Simulation summary

When Zn4Hg3Te7 (I-4m2) is calculated with PET-OMAD-S (machine-learned potential), the bulk elastic modulus is 45 GPa.

We ran r²SCAN on Cu2Ni3Ge (Cmmm) and found that its bulk elastic modulus is 193 GPa.

We ran PBEsol on SnAuAg3 (Cm) and found that its bulk elastic modulus is 112 GPa.

We ran PBEsol on CuRuP (F-43m) and found that its bulk elastic modulus is 213 GPa.

We ran PET-OMat-S (machine-learned potential) on KIrSe2 (R3m) and found that its bulk elastic modulus is 54 GPa.

We ran PET-OMAD-S (machine-learned potential) on IrSbAs (P2_1/c) and found that its bulk elastic modulus is 139 GPa.

When ordered Mg0.4Cd0.2Hg0.2Zn0.2Se (Cm) is calculated with SevenNet-l3i5 (machine-learned potential), the bulk elastic modulus is 46 GPa.

We ran r²SCAN on Ni2Mo3V3 (R32) (remark: doubtful) and found that its bulk elastic modulus is 233 GPa.

When TlRu2Sc3 (P4/mmm) is calculated with HSE06, the bulk elastic modulus is 110 GPa.

When YLa3Te4F4 (P2/m) is calculated with PET-MAD-S 1.6 (machine-learned potential), the bulk elastic modulus is 56 GPa.

We ran PET-OMAD-S (machine-learned potential) on MgCdZnS3 (Cm) and found that its bulk elastic modulus is 63 GPa.

We ran PET-MAD-S 1.6 (machine-learned potential) on In2Ga3Al2As7 (R3m) and found that its bulk elastic modulus is 62 GPa.